{"compound": "α-cristobalite SiO2(101) with 4.9 single silanols per nm²", "system": "reaction O-GaEt2* + H2O2 → O-GaEt(OEt)* + H2O (oxidant's insertion; following O-H* + GaEt3 → O-GaEt2* + C2H6; the grafted Ga is bonded to one O and one OH of the surface), 1.63 nm² cell", "method": "HSE06-D3(BJ)//r2SCAN+rVV10", "remark": "the saddle covers only a later part of the step", "calculated transition-state bandgap of the thin slab with surface states included [eV]": 6.43}
{"compound": "Si(110) with a single hydrogen atom chemisorbed on each first-layer silicon atom", "system": "etch step (*Si)(*SiH)2SiI + I2(g) → (*Si)(*SiH)SiI2 + *SiHI (I2 breaking the Si-Si chain bond), supercell cross-section 1.25 nm²", "method": "HSE06-D3(BJ)//r2SCAN+rVV10", "remark": "its k-points omit Γ, so the gap may be too wide", "calculated E_gap (thin slab, incl. surface states, before reaction) [eV]": 2.50, "energy of the highest occupied state of the initial slab, referenced to vacuum [eV]": -5.71, "position of the slab's lowest empty level prior to reaction, with the vacuum level set to zero [eV]": -3.20, "calculated thin-slab energy gap with the products still on the surface, taking surface states into account [eV]": 2.10}
{"compound": "Si0.5Ge0.5(100)-(2×1), with one Cl on each dimer atom", "system": "etch step (*Ge)2SiCl2 + H(g) → (*Ge)SiHCl2 + *Ge• (H• breaking the Si-Ge back bond, from the Si side; once the site has reacted with 1 Cl2), at a site with one Si that starts bonded to Cl at 2.03, Cl at 2.09, Ge at 2.37 and Ge at 2.43 Å, whose 2.43 Å bond breaks, 1.22 nm² cell", "method": "HSE06-D3(BJ)//r2SCAN+rVV10", "remark": "includes the strain of a crowded layer; its k-points omit Γ, so the gap may be too wide; one random arrangement of the alloy; the saddle may be that of another motion", "calculated transition-state bandgap of the thin slab with surface states [eV]": 1.88}